Calculated properties

transition-state theory on r2SCAN+rVV10 gives the reaction C10H23Si* + H2 → C10H24Si + H* at a full inhibitor layer of (dimethylamino)dimethyl(octyl)silane (bound by SiMe2(nOct)(NMe2) + H* → SiC10H23* + C2H7N; 2.7 per nm²) on amorphous Al2O3 surface with an OH density of 7.2 nm⁻² (1.11 nm² surface unit cell, gas-phase pressure of 10 Pa) (remark: this method missed its lab check on layers' densities and losses; a lower path may exist; crowded by its periodic images; includes a surface proton's move; one patch of a glass that a learned potential made; other bonds change too; the loss may only thin the layer; the slab has a lower form; with estimated vibrations) a log10 of the net rate per site in s⁻¹, ignoring competing reactions (150 °C) of -24.9, a log10 of the net rate per site in s⁻¹, ignoring competing reactions (250 °C) of -19.7, a log10 of the net rate per site in s⁻¹, ignoring competing reactions (350 °C) of -16.2 and a log10 of the net rate per site in s⁻¹, ignoring competing reactions (450 °C) of -13.6. transition-state theory on rev-vdW-DF2//r2SCAN+rVV10 gives tetrakis(dimethylamido)hafnium adsorbed on a full inhibitor layer of aniline (bound by aniline → C6H6N* + H*; 1.4 per nm²) on dehydrated amorphous SiO2 with 1.4 free OH groups per nm² and strained, exposed Si atoms (1.45 nm² supercell) (remark: not checked against measurements; one patch of a glass that a learned potential made; the slab has a lower form; with estimated vibrations) a Arrhenius activation energy of molecular desorption (250 °C) of 1.51 eV, a log10 of the rate constant of molecular desorption in s⁻¹ (150 °C) of 4.3, a log10 of the rate constant of molecular desorption in s⁻¹ (250 °C) of 7.7 and a log10 of the rate constant of molecular desorption in s⁻¹ (350 °C) of 10.1.